Si2H7NS (Cc) (+1.5% (001) biaxial strain, out-of-plane dimension fixed) was studied in optB86b-vdW, where its calculated band gap equals 2.97 eV.

Within HSEsol, CaZrSiGeO7 (P1) ((001)-plane biaxial strain: -1.6%) is found to have a calculated band gap of 6.38 eV.

Within PBEsol+SOC, ScIrCo2 (P4/mmm) (on the lattice of ScIrRh2) is found to have a calculated band gap of 0.00 eV.

Within HSE, WMn4Al (F-43m) is found to have a calculated band gap of 0.00 eV.